{"formula": "platinum monosulfide (PtS)", "sg": "P4_2/m", "xc": "Boltzmann equation in r²SCAN", "fraction of the phonon thermal conductivity carried by interband tunneling at room temperature (r2SCAN BTE) [%]": 0.30, "ratio of κL in the most conductive direction to that in the least conductive at room temperature (Boltzmann transport, r²SCAN)": 1.11, "smallest principal value of the lattice thermal conductivity tensor at room temperature from the Boltzmann transport equation with r²SCAN [W/(m·K)]": 29.85, "mode-averaged phonon linewidth normalized by frequency at room temperature with the r2SCAN meta-GGA [%]": 0.1, "isotropic average of the lattice thermal conductivity at room temperature at the r2SCAN level [W/(m·K)]": 32.06}
{"formula": "Sc2MoTc3", "sg": "P63/mmc", "xc": "r²SCAN", "K0 [GPa]": 192}
{"formula": "Be3N4W", "sg": "Pmn2_1", "case": "temperature: 300, mass of: Be, mass: 65.4", "xc": "Boltzmann equation in r²SCAN, with Be's mass set to 65.4", "average lattice thermal conductivity at room temperature (BTE, r2SCAN) with the atomic mass of one element changed [W/(m·K)]": 22.35, "phonon thermal conductivity κph in the highest-κ direction at room temperature, from the Boltzmann equation with r2SCAN and a modified mass for one element [W/(m·K)]": 23.03, "κ_lat along the lowest-conductivity axis (T = 300 K, BTE, r²SCAN, mass of one atomic species changed) [W/(m·K)]": 21.35, "κ_lat anisotropy ratio (max/min) at room temperature from the r2SCAN phonon BTE with mass substitution on a single element": 1.08, "r2SCAN BTE isotope-pure κph at room temperature, averaged over directions, with one element assigned a different mass [W/(m·K)]": 22.59, "r²SCAN BTE mode-averaged phonon linewidth normalized by frequency at room temperature with mass substitution on one element [%]": 1.14}
{"formula": "Be2NiSe4Si", "sg": "I-4", "xc": "HSE06", "calculated direct gap Eg^dir [eV]": 1.16}